Simulation summary

[harmonic transition-state theory on optB88-vdW//rev-vdW-DF2] the reaction CH3C(O)CHC(CH2)O* → CH3C(O)CHC(CH)O* + H* on Si-terminated CoSi2(111) (remark: the same calculation in rev-vdW-DF2 missed its lab check on barriers; the surface itself rearranges): log10 of the forward rate constant in s⁻¹ (200 °C) = 5.1, log10 of the forward rate constant in s⁻¹ (300 °C) = 6.5, log10 of the forward rate constant in s⁻¹ (400 °C) = 7.5, log10 of the backward rate constant in s⁻¹ (300 °C, per site at unit coverages) = 6.3
[harmonic transition-state theory on RPBE//rev-vdW-DF2] CCO(a) → CO(a) + C(a) on the ruthenium (101̄1) surface: log10 of the forward rate constant in s⁻¹ (200 °C) = 7.0, log10 of the forward rate constant in s⁻¹ (300 °C) = 8.0, log10 of the forward rate constant in s⁻¹ (400 °C) = 8.7, log10 of the backward rate constant in s⁻¹ (300 °C, per site at unit coverages) = 1.0
[harmonic transition-state theory on rev-vdW-DF2] CH₃C(CH₂)(CH₃)N* → CH₃C(CH₃)N* + CH₂* on Mo(110) (remark: this method missed its lab check on barriers): log10 of the forward rate constant in s⁻¹ (200 °C) = 8.3, log10 of the forward rate constant in s⁻¹ (300 °C) = 9.2, log10 of the forward rate constant in s⁻¹ (400 °C) = 9.9, log10 of the backward rate constant in s⁻¹ (300 °C, per site at unit coverages) = 4.8
[harmonic transition-state theory on optB88-vdW//rev-vdW-DF2] bond scission of adsorbed IrHCl₂ that gives IrCl₂* and H* on iridium (111) (remark: the same calculation in rev-vdW-DF2 missed its lab check on barriers): log10 of the forward rate constant in s⁻¹ (200 °C) = 9.5, log10 of the forward rate constant in s⁻¹ (300 °C) = 10.1, log10 of the forward rate constant in s⁻¹ (400 °C) = 10.6
[harmonic transition-state theory on r²SCAN+rVV10//rev-vdW-DF2] surface reaction Nb(CH₃)₃Cl₂* + SiH₃* ⟶ Nb(CH₃)₃Cl* + SiH₃Cl* on the Si-terminated NbSi₂(101̄2) slab (remark: the same calculation in rev-vdW-DF2 missed its lab check on barriers; the barrier may be too low, as DFT didn't follow the whole path): log10 of the forward rate constant in s⁻¹ (200 °C, per site at unit coverages) = 2.7, log10 of the forward rate constant in s⁻¹ (300 °C, per site at unit coverages) = 4.7, log10 of the forward rate constant in s⁻¹ (400 °C, per site at unit coverages) = 6.1, log10 of the backward rate constant in s⁻¹ (300 °C, per site at unit coverages) = 2.1
[harmonic transition-state theory on RPBE//rev-vdW-DF2] *Al(N(CH₃)₂)2Cl → *Al(N(CH₃)₂)2 + *Cl on CoAl(110) (Al/Co termination) (remark: the barrier may be far too high, as the path may not begin at the reactant's lowest pose): log10 of the forward rate constant in s⁻¹ (200 °C) = 11.0, log10 of the forward rate constant in s⁻¹ (300 °C) = 11.5, log10 of the forward rate constant in s⁻¹ (400 °C) = 11.9, log10 of the backward rate constant in s⁻¹ (300 °C, per site at unit coverages) = 11.5, log10 of the reaction probability per collision from the gas (300 °C) = -0.3
[harmonic transition-state theory on rev-vdW-DF2] Al(CH₃)₂ + ScCl₃ → Al(CH₃)₂Cl + ScCl₂ reaction with all species adsorbed on Al/Sc-terminated Al₃Sc(111) (remark: this method missed its lab check on barriers; the saddle is only one stage's, and another may be higher; DFT didn't follow the whole path): log10 of the forward rate constant in s⁻¹ (200 °C, per site at unit coverages) = 1.0, log10 of the forward rate constant in s⁻¹ (300 °C, per site at unit coverages) = 2.9, log10 of the forward rate constant in s⁻¹ (400 °C, per site at unit coverages) = 4.3, log10 of the backward rate constant in s⁻¹ (300 °C, per site at unit coverages) = 9.8
[harmonic transition-state theory on r²SCAN+rVV10//rev-vdW-DF2] CH₃CHCO + O → CH₂CHCO + OH reaction with all species adsorbed on Co(0001) (remark: the same calculation in rev-vdW-DF2 missed its lab check on barriers): log10 of the forward rate constant in s⁻¹ (200 °C, per site at unit coverages) = 1.2, log10 of the forward rate constant in s⁻¹ (300 °C, per site at unit coverages) = 3.2, log10 of the forward rate constant in s⁻¹ (400 °C, per site at unit coverages) = 4.6, log10 of the backward rate constant in s⁻¹ (300 °C, per site at unit coverages) = 0.3
[harmonic transition-state theory on r²SCAN+rVV10//rev-vdW-DF2] SiBrCl* → SiCl* + Br* on the Si-terminated Mo₃Si(110) surface (remark: the same calculation in rev-vdW-DF2 missed its lab check on barriers): log10 of the forward rate constant in s⁻¹ (200 °C) = 9.4, log10 of the forward rate constant in s⁻¹ (300 °C) = 10.0, log10 of the forward rate constant in s⁻¹ (400 °C) = 10.4, log10 of the backward rate constant in s⁻¹ (300 °C, per site at unit coverages) = 8.8
[harmonic transition-state theory on RPBE//rev-vdW-DF2] reaction Ni(iPr-amd)2* → Ni(CH3CH(CH3)NC(CH2)NCH(CH3)CH3)(iPr-amd)* + H* on Ni/Si-terminated NiSi(111) precovered with 2.6 Si per nm², 1.54 nm² cell, iPr-amd: N,N'-diisopropylacetamidinate (remark: the surface itself rearranges; the layer rearranges into a higher form than its reference, and a lower one may exist; may be too fast, as any rise to the separated fragments isn't counted): log10 of the forward rate constant in s⁻¹ (200 °C) = -12.1, log10 of the forward rate constant in s⁻¹ (300 °C) = -7.8, log10 of the forward rate constant in s⁻¹ (400 °C) = -4.7
[harmonic transition-state theory on optB88-vdW//rev-vdW-DF2] the reaction AlH2(EtCp)* → AlH(EtCp)* + H* on Al/Ni-terminated NiAl(110) (remark: the same calculation in rev-vdW-DF2 missed its lab check on barriers; no saddle, as the path falls straight to the products): log10 of the forward rate constant in s⁻¹ (200 °C) = 11.0, log10 of the forward rate constant in s⁻¹ (300 °C) = 11.1, log10 of the forward rate constant in s⁻¹ (400 °C) = 11.2, log10 of the backward rate constant in s⁻¹ (300 °C, per site at unit coverages) = 10.6, log10 of the reaction probability per collision from the gas (300 °C) = 0.0
[harmonic transition-state theory on r²SCAN+rVV10//rev-vdW-DF2] the reaction cyclo[C(CH2CH3)(SiI2)CHCHCHCH]* → cyclo[C(CH2CH3)(SiI)CHCHCHCH]* + I* on Si-terminated IrSi(011) (axes b < a < c) (remark: the same calculation in rev-vdW-DF2 missed its lab check on barriers): log10 of the forward rate constant in s⁻¹ (200 °C) = 10.4, log10 of the forward rate constant in s⁻¹ (300 °C) = 10.8, log10 of the forward rate constant in s⁻¹ (400 °C) = 11.0, log10 of the backward rate constant in s⁻¹ (300 °C, per site at unit coverages) = 9.7